tetragonal Fe5O8 (P43212, No. 96) was studied in r²SCAN+U, where its density equals 4.66 g/cm³ and its energy above competing phases equals 73 meV/atom.